{"compound": "N_C + H near the 4H-SiC/SiO2 interface (polar faces)", "system": "at a depth of 3.9 Å in 4H-SiC, measured from interface 1 between its Si face (0001) and SiO2", "method": "TASK", "remark": "one site in one model; a metastable level in HSE06; the passivant doesn't stay bonded at the defect; its depth differs with its charge; the same calculation in HSE06 missed its lab check", "Fermi level above the 4H-SiC VBM at which charge states +2 and +1 have equal formation energy [eV]": 1.40}